B2S3 (space group No. 167) by r²SCAN+rVV10 => E_above_hull 79 meV per atom, cohesive energy (E_coh) 4.77 eV per atom, density 2.19 g/cc; vs lab value: B2S3 (amorphous, vitreous): density = 1.55 g/cm³; B2S3 (phase not stated): cohesive energy = 4.4 eV per atom (heats of formation)
Sr7GeN6(100) (space group No. 60), outermost layer Sr, subsurface Sr and N, from the bulk band edges by HSE06 => E_vac − E_VBM 2.09 eV
Sb2Te3 (space group C2/m), I on Te's site, site 4i at 0.43 0 0.14 by r²SCAN+rVV10 with HSE06 band edges => (1+/0) CTL above the VBM 0.52 eV, donor ionization energy (1+/0) 0.00 eV
TaBO4 (space group I41/amd), neutral Ta vacancy, Ta-rich by r²SCAN => formation energy E_f 18.70 eV
Zr5Sn3N (zirconium tin nitride) (space group No. 193), (10-11) slab, outermost layer ZrSn, subsurface ZrSn and ZrSn and, on the other side, outermost layer Zr, subsurface N by r²SCAN => mean E_surf 1.58 J m⁻², average isotropic surface stress (positive = tensile) 1.6 N/m
bixbyite Y2O3, yttrium-vacancy-assisted migration of yttrium-site magnesium, net charge -4 by RPA+ on HSE06's orbitals (remark: The guest and the vacancy have formal charges of one sign, so they may repel, and be kept together only by the definition; this method missed its lab check) => migration energy for three-dimensional diffusion 2.42 eV
RuPS(010) (space group No. 14), outermost layer PS, subsurface 2 Ru, from the bulk band edges by HSE06 => conduction band minimum below the vacuum level 4.48 eV
Sr3CuIrO6 (space group C2/c), (010) surface, ending in Sr2O2 over Sr, from the bulk band edges by r²SCAN => E_vac − E_VBM 2.48 eV
pyrite-type CdS2, self-localized electron by r²SCAN => self-trapping energy 0.65 eV, trap level below the conduction band edge 1.68 eV, lattice deformation energy 1.03 eV, hopping energy barrier E_hop 0.60 eV
HfS3 (space group Cmcm) by HSE06 => computed energy band gap of an isolated layer 2.00 eV
CaFeO3 (space group Pnma) by r²SCAN+U => volume 10.7 Å³ per atom
Ag2BeSiSe4 (space group I-4), Al on Be's site by DD-RSH-CAM => (1+/0) CTL above the VBM 2.87 eV, donor ionization energy (1+/0) 0.03 eV
tetragonal SrTiO3 (space group No. 140), point defect Va_Ti by HSE06 (remark: sensitive to the host's soft mode; the perfect host can distort, which the reference lacks; v_Ti can rearrange into a lower defect) => metastable (1-/2-) CTL above the VBM 1.36 eV, metastable (1-/2-) CTL below the CBM 2.03 eV, metastable (2-/3-) CTL above the VBM 1.59 eV, metastable (2-/3-) CTL below the CBM 1.80 eV, metastable (3-/4-) CTL above the VBM 0.63 eV, metastable (3-/4-) CTL below the CBM 2.75 eV
LaSiBO5 stillwellite(10-10) (space group No. 144), outermost layer O (out of LaSiO), subsurface O, LaSi and O, from the bulk band edges by r²SCAN => conduction band minimum below the vacuum level 2.32 eV
L12 Ni3Pt, dilute-limit Cr incorporation by r²SCAN (remark: it replaces Ni) => solution enthalpy at the solid solubility limit 0.50 eV, solute misfit volume 2.2 Å³ per solute atom, magnetic moment of the solute atom -2.8 Bohr magnetons
NaAlTe2 (sodium aluminum telluride) (space group No. 140), (110) slab, outermost layer half a plane of Na, subsurface Te by r²SCAN+rVV10 => computed Eg,surf 1.73 eV
UCoGa intermetallic (space group No. 189), (0001) slab, outermost layer Co2Ga3, subsurface U3Co by r²SCAN => electron work function 4.74 eV
Bi2Se2S (space group R3m), Se vacancy, site 3a at 0 0 0.39 by r²SCAN+rVV10 with HSE06 band edges (remark: further charges may be stable) => luminescence band width at 300 K for capture of a hole by the defect with charge 0 0.32 eV
CaMo2O4 (calcium molybdenum oxide) (space group No. 227), (100) slab, outermost layer half a plane of Mo, subsurface 2 O by r²SCAN+U => local magnetic moment of the topmost Mo atoms 1.23 Bohr magnetons
La2GeS(001) (space group No. 141), outermost layer La2GeS, subsurface La2GeS by r²SCAN+rVV10 => outward shift δz of outer La atoms with respect to mid-slab -0.08 angstrom, outward shift δz of outer Ge atoms with respect to mid-slab -0.03 angstrom, outward shift δz of outer S atoms with respect to mid-slab -0.02 angstrom
Nb3Al2N (niobium aluminum nitride) (space group No. 213), (110) slab, outermost layer 2 Nb, subsurface 2 Al by r²SCAN => electron work function 4.08 eV
Sc4BiS2 (scandium bismuth sulfide) (space group No. 63), (001) slab, outermost layer half a plane of ScBi, subsurface Sc by r²SCAN => tensile surface stress τ averaged over in-plane directions 1.0 N/m
Cu2Cr3GeS8 (space group R-3m), (10-11) surface, ending in Cr over Cu by r²SCAN => electron work function 3.60 eV
InBr2Cl (space group C2) by r²SCAN+rVV10 => volume 29.5 Å³ per atom